## Zn2SnGeN4 [I-4]
PBEsol results
remark: without LO-TO splitting
ω_max(Γ): 698 1/cm

## K3AuI2 [I4/mmm]
r2SCAN+D3(BJ) results
remark: without LO-TO splitting
ω_max(Γ): 129 1/cm